Simulation summary

(100)-oriented MnLaAs surface (P4/nmm, no. 129), 6.0 Å film
functional: DFT (PBE)
density of states within about 0.2 eV of the Fermi energy: 0.937 states/eV per atom
electron spin polarization in an energy window around EF: -26.52 %
maximum local spin moment: 2.043 Bohr magnetons

NbSeTe (P63mc, no. 186)
functional: rev-vdW-DF2
density of states within about 0.2 eV of the Fermi energy: 1.018 states/eV per atom

Hg3Li (P63/mmc), (0001) surface, 4.8 Å film
functional: DFT (PBE)
remark: doubtful
density of states within about 0.2 eV of the Fermi energy: 0.604 states/eV per atom

orthorhombic SnAg3
functional: r2SCAN meta-GGA
density of states within about 0.2 eV of the Fermi energy: 0.245 states/eV per atom

NbC (niobium carbide), thin (0001)-oriented layer, about 9 Å thick, with Al for the outermost Nb
functional: WC
density of states within about 0.2 eV of the Fermi energy: 0.272 states/eV per atom

NbB, (001) film, about 8 Å thick
functional: DFT-LDA
remark: doubtful
density of states within about 0.2 eV of the Fermi energy: 0.270 states/eV per atom

Ru (ruthenium), thin (0001)-oriented layer, about 9 Å thick, with Rh for the outermost Ru
functional: PBEsol+SOC
density of states within about 0.2 eV of the Fermi energy: 1.260 states/eV per atom

AlY2Si2 (Immm, no. 71)
functional: DFT (PBEsol)
density of states within about 0.2 eV of the Fermi energy: 0.475 states/eV per atom

(110)-oriented Ni3CoB2 surface (Fmm2, no. 42), 3.6 Å film
functional: DFT (PBE)
density of states within about 0.2 eV of the Fermi energy: 0.913 states/eV per atom
electron spin polarization in an energy window around EF: -45.71 %
maximum local spin moment: 1.222 Bohr magnetons

SnSi2Ge3 (P3m1)
functional: DFT-LDA
remark: doubtful
density of states within about 0.2 eV of the Fermi energy: 0.039 states/eV per atom

(100)-oriented FeB-type hafnium monosilicide surface, 6.8 Å film
functional: DFT (PBEsol)
remark: doubtful
density of states within about 0.2 eV of the Fermi energy: 0.479 states/eV per atom

(110)-oriented AlCoAg surface (I4mm, no. 107), 6.1 Å film
functional: DFT (PBEsol)
density of states within about 0.2 eV of the Fermi energy: 0.930 states/eV per atom